Simulation summary

We ran PBEsol+DMFT on Nb$_{Mg}$ in dimagnesium carbide (space group Fm$\bar{3}$m, no. 225) (1 in 32) and found that its largest paramagnetic-state d-shell local moment at long times is 1.107 μB and its max. d-shell μ$_{inst}$ is 1.949 μB.
We ran PBEsol+DMFT on CrCoPt$_{2}$ (space group P4/mmm, no. 123) and found that its largest paramagnetic-state d-shell local moment at long times is 2.761 μB and its max. d-shell μ$_{inst}$ is 3.245 μB.